With LDA, we obtain for GeSb2STe3 (R3m) a minimum optical phonon frequency ω_min at the Γ point (imaginary modes negative) of 41.21 cm^-1.
With PET-MAD-S 1.6 (machine-learned potential), we obtain for YScAlN₃ (P3m1) a minimum optical phonon frequency ω_min at the Γ point (imaginary modes negative) of 151.2 cm^-1.
Calculations on PdPBr (P212121) with PET-OMAD-S (machine-learned potential) yield a minimum optical phonon frequency ω_min at the Γ point (imaginary modes negative) of 27.91 cm^-1.
With PBE, we obtain for Li4SSe (R-3m) a minimum optical phonon frequency ω_min at the Γ point (imaginary modes negative) of 111.3 cm^-1.
Calculations on Cs2ZrPAs (Immm) with PET-OMat-S (machine-learned potential) (remark: doubtful: it relaxed to a cell whose proportions differ from the given one's by over 8%) yield a minimum optical phonon frequency ω_min at the Γ point (imaginary modes negative) of 59.94 cm^-1.
Calculations on GaNbSi₂ (P2₁) with MACE-MPA-0 (machine-learned potential) yield a minimum optical phonon frequency ω_min at the Γ point (imaginary modes negative) of 48.93 cm^-1.
Calculations on MgScGaO₄ (R3m) with PBEsol yield a minimum optical phonon frequency ω_min at the Γ point (imaginary modes negative) of 120.4 cm^-1.
With SevenNet-0 (machine-learned potential), we obtain for RuCoSi₂ (P2₁) a minimum optical phonon frequency ω_min at the Γ point (imaginary modes negative) of 105.9 cm^-1.
With PBE+D3(BJ), we obtain for BiSbI6 (R3) a minimum optical phonon frequency ω_min at the Γ point (imaginary modes negative) of 35.14 cm^-1.
With SevenNet-0+D3(BJ) (machine-learned potential), we obtain for In₂SeS (P3̄m1) a minimum optical phonon frequency ω_min at the Γ point (imaginary modes negative) of 19.54 cm^-1.
Calculations on SrCdZnAs2 (P3m1) with PBEsol yield a minimum optical phonon frequency ω_min at the Γ point (imaginary modes negative) of 57.37 cm^-1.
Calculations on FeCo₆ (R3̄m) with MACE-MPA-0 (machine-learned potential) yield a minimum optical phonon frequency ω_min at the Γ point (imaginary modes negative) of 54.43 cm^-1.
With LDA, we obtain for Bi₂Sb₄Se₆Te₃ (C2/m) a minimum optical phonon frequency ω_min at the Γ point (imaginary modes negative) of 42.93 cm^-1.
With SevenNet-0 (machine-learned potential), we obtain for MnCo₂Ni (Pmm2) a minimum optical phonon frequency ω_min at the Γ point (imaginary modes negative) of 116.5 cm^-1.
Calculations on LiCaMg₂ (P4/mmm) with PET-MAD-S 1.6 (machine-learned potential) yield a minimum optical phonon frequency ω_min at the Γ point (imaginary modes negative) of 142.9 cm^-1.
With MACE-MPA-0 (machine-learned potential), we obtain for PtPdNi₂ (Pmmm) a minimum optical phonon frequency ω_min at the Γ point (imaginary modes negative) of 91.03 cm^-1.
Calculations on Ga₅P₂As₂Sb (R3m) with MACE-MPA-0 (machine-learned potential) yield a minimum optical phonon frequency ω_min at the Γ point (imaginary modes negative) of 39.14 cm^-1.
With PBEsol, we obtain for CsRbSnF6 (P3m1) a minimum optical phonon frequency ω_min at the Γ point (imaginary modes negative) of 46.17 cm^-1.
With PET-OMAD-S+D3(BJ) (machine-learned potential), we obtain for TiSn₂S₆ (C2/m) a minimum optical phonon frequency ω_min at the Γ point (imaginary modes negative) of 27.87 cm^-1.
Calculations on delafossite AuAlO₂ (R3̄m) with MACE-MPA-0 (machine-learned potential) yield a minimum optical phonon frequency ω_min at the Γ point (imaginary modes negative) of 120.1 cm^-1.
With LDA, we obtain for Li₅Cl₃Br₂ (R3̄m) a minimum optical phonon frequency ω_min at the Γ point (imaginary modes negative) of 51.74 cm^-1.
With SevenNet-0 (machine-learned potential), we obtain for Ni₂GeSi (P2₁/m) a minimum optical phonon frequency ω_min at the Γ point (imaginary modes negative) of 90.44 cm^-1.
With PBE+D3(BJ), we obtain for ZrPtS₂Se₂ (Pm) a minimum optical phonon frequency ω_min at the Γ point (imaginary modes negative) of 90.06 cm^-1.
With PBEsol, we obtain for Ga4AlP5 (I-4m2) a minimum optical phonon frequency ω_min at the Γ point (imaginary modes negative) of 74.28 cm^-1, a mean clamped-ion dielectric constant of 10.13 and a directionally averaged long-wavelength refractive index of 3.183.
Calculations on Co₂NiCu₂ (Immm) with MACE-MPA-0 (machine-learned potential) yield a minimum optical phonon frequency ω_min at the Γ point (imaginary modes negative) of 102.7 cm^-1.
Calculations on Y₂ScInN₄ (R3̄m) with PBEsol yield a minimum optical phonon frequency ω_min at the Γ point (imaginary modes negative) of 93.37 cm^-1.
Calculations on Mo3SSe3Te2 (Cm) with MACE-MPA-0+D3(BJ) (machine-learned potential) yield a minimum optical phonon frequency ω_min at the Γ point (imaginary modes negative) of 70.38 cm^-1.
Calculations on HfZrSi₂ (P2₁/m) with MACE-MPA-0 (machine-learned potential) yield a minimum optical phonon frequency ω_min at the Γ point (imaginary modes negative) of 91.91 cm^-1.
With PET-OMAD-S (machine-learned potential), we obtain for Pb₂SSe (Pmn2₁) (remark: doubtful) a minimum optical phonon frequency ω_min at the Γ point (imaginary modes negative) of 19.93 cm^-1.
Calculations on CoAl₂ (I4/mmm) with PBE yield a minimum optical phonon frequency ω_min at the Γ point (imaginary modes negative) of 225.1 cm^-1.
Calculations on Zn₅S₂Se₂Te (I4̄m2) with Stillinger-Weber (force field) yield a minimum optical phonon frequency ω_min at the Γ point (imaginary modes negative) of 54.18 cm^-1.
With PET-OMAD-S (machine-learned potential), we obtain for Hg₂Zn₃S₄Se (Imm2) a minimum optical phonon frequency ω_min at the Γ point (imaginary modes negative) of 24.42 cm^-1.